First-principles data

A top Si atom (originally bonded to 4 O) carrying 4 tfac (the surface has 4 H on its O atoms; tfac = trifluoroacetylacetonate) on amorphous SiO2 with 1.4 free OH per nm² (1.45 nm² cell) was studied in r2SCAN+rVV10 (remark: a state may be metastable; another Si also takes a fifth neighbour, which the equation doesn't show; crowded by its periodic images; one patch of a glass that a learned potential made; the site is in a strained three-membered ring; the surface is metastable, as it has a lower form), where its outward relaxation of the Si atom equals 2.74 angstrom.